Calculated properties

| Compound | Functional | Remark | log10 of the forward rate constant in s⁻¹ at 200 °C, per site at unit coverages | log10 of the forward rate constant in s⁻¹ at 300 °C, per site at unit coverages | log10 of the forward rate constant in s⁻¹ at 400 °C, per site at unit coverages | log10 kb (s⁻¹ per site, unit coverages) at 300 °C |
|---|---|---|---|---|---|---|
| surface step CCHCHC(CH)CHC* + O* → CCHCHC(C)CHC* + OH* on the (0001) face of ruthenium | harmonic transition-state theory on rev-vdW-DF2 | this method missed its lab check on barriers | -2.1 | 0.6 | 2.5 | 4.6 |
| surface step Mo(CH2CHCH2)4* + O* → Mo(CH2CHCH2)3* + CH2CH(CH2)O* on the (110) face of molybdenum | harmonic transition-state theory on optB88-vdW//rev-vdW-DF2 | the same calculation in rev-vdW-DF2 missed its lab check on barriers; only an estimate, as no saddle converged | -12.0 | -7.9 | -5.0 | -26.8 |